Calculations on a Ce_Mg center in monoclinic MgGeN₂ (magnesium germanium nitride) [Cm] (site 2a at 0.25 0 0.75) with r2SCAN with HSE06 band edges (remark: further charges may be stable) yield a zero-phonon line for electron capture in charge state +2 of 1.58 eV, an E_rel (e⁻ capture at q = +2) of 0.51 eV, a mean phonon energy of the q → q − 1 electron-capture transition with q = +2 of 76 meV, a lower bound on the Huang–Rhys factor S for electron capture in charge state +2 of 6.7, a classical barrier for nonradiative electron capture in the +2 charge state of 0.56 eV and a vertical emission energy for radiative electron capture by the +2 state of 1.07 eV.
With r2SCAN with HSE06 band edges, we obtain for interstitial Rb in RbZn2(HPO4)(PO4) [P-1] (remark: further charges may be stable) a number of unpaired electrons in the +1 charge state of 0.00 and a number of unpaired electrons in the 0 charge state of 1.
Calculations on SnTeSe [C2/m] with r2SCAN+rVV10 yield an energy above hull (E_hull) of 40 meV per atom, an atomisation energy per atom of 3.17 eV atom⁻¹, a volumetric mass density of 6.09 g/cm^3 and a formation enthalpy with spin-orbit coupling of -0.278 eV atom⁻¹.
Calculations on a (110)-oriented surface of cubic Tl₂PtCl₆ (thallium hexachloroplatinate) [Fm-3m] (2 Cl termination above Tl₂PtCl₂, from the bulk band edges) with HSE06 yield a CBM depth below vacuum of 5.24 eV.
With r2SCAN with HSE06 band edges, we obtain for a V_C center in 10H-silicon carbide [P3m1] (site 1a at 0 0 0.48) a photoluminescence linewidth at 300 K for recombination of a valence-band hole with the defect in charge state +1 of 0.50 eV.
With HSE06, we obtain for Sc vacancy in ScInSe2 [R3m] a (0/1-) defect level above the top of the valence band of 0.00 eV, a (0/1-) defect level below the bottom of the conduction band of 0.40 eV, a (1-/2-) defect level above the top of the valence band of 0.00 eV, a (1-/2-) defect level below the bottom of the conduction band of 0.40 eV, a (2-/3-) defect level above the top of the valence band of 0.02 eV and a (2-/3-) defect level below the bottom of the conduction band of 0.38 eV.
Calculations on a Ta_Ti center in hexagonal barium titanate [P6₃/mmc] (site 2a at 0 0 0) with r2SCAN with HSE06 band edges (remark: The perfect crystal gains by a distortion that a defect or a carrier set off in another calculation, so it is probably unstable at 0 K, and these numbers are for the undistorted form) yield a (1+/0) defect level below the bottom of the conduction band of 0.00 eV.
With r2SCAN+rVV10, we obtain for the (100) surface of Ba3Cd2As4 [C2/m] (ending in As over Cd) a surface energy per unit area of 0.89 J/m².